Calculated properties

According to r2SCAN+rVV10, vacancy-compensated Eu-doped HfO2 (monoclinic, P21/c) with 6.25% Eu on cation sites and 1.56% vacancies on O sites (0 GPa, Hf30Eu2O63 quasirandom supercell, single configuration) has a mean BEC of Eu of 3.96 e, a mean BEC of Hf of 5.11 e and a mean BEC of O of -2.56 e.